DFT results

compound, space group, theory, isochoric thermal pressure coefficient γV at 300 K calculated with PBEsol [MPa/K]
Y2ScC4S, "Imm2, No. 44", DFT (PBEsol), 3.61
Ta2NbN3, P-62m, DFT (PBEsol), 4.39
KRh2GeP, "Pnma, No. 62", DFT (PBEsol), 1.82